According to HSE06 + SOC, cubic perovskite CsYbF3 (Pm-3m) has an intrinsic thermopower at 900 K with a scattering rate proportional to the density of states of -559 uV/K. According to HSE, GaMgSm (#189) has an intrinsic thermopower at room temperature with a scattering rate proportional to the density of states of 3 uV/K, an intrinsic thermopower at 600 K with a scattering rate proportional to the density of states of 3 uV/K and an intrinsic thermopower at 900 K with a scattering rate proportional to the density of states of 2 uV/K. According to r2SCAN + SOC, Sn5SeS4 (C2/m) (remark: The undoped crystal's own electrons and holes change the coefficient by 10 μV/K or more up to 10¹⁹ per cm³ at 300 K, up to 10²⁰ at 600 K and up to 10²⁰ at 900 K, and the second set's often at heavier doping and lower temperature too. Those values, of which some even have their sign reversed, hang on the gap, and on giving electrons and holes the same relaxation time. r2SCAN usually makes a gap too narrow. HSE06 gives these bands a gap of 0.13 eV) has an intrinsic thermopower at room temperature with a scattering rate proportional to the density of states of -20 uV/K, an intrinsic thermopower at 600 K with a scattering rate proportional to the density of states of -2 uV/K and an intrinsic thermopower at 900 K with a scattering rate proportional to the density of states of 6 uV/K. At the r2SCAN + SOC level, Bi2ZnSr (#139) (remark: The undoped crystal's own electrons and holes change the coefficient by 10 μV/K or more up to 10²⁰ per cm³ at 300 K, up to 10²¹ at 600 K and up to 10²¹ at 900 K, and the second set's often at heavier doping and lower temperature too. Those values, of which some even have their sign reversed, hang on the overlap, and on giving electrons and holes the same relaxation time. r2SCAN can close a real gap. HSE06 gives these bands no gap) shows an intrinsic thermopower at room temperature with a scattering rate proportional to the density of states of 9 uV/K, an intrinsic thermopower at 600 K with a scattering rate proportional to the density of states of -29 uV/K and an intrinsic thermopower at 900 K with a scattering rate proportional to the density of states of -51 uV/K.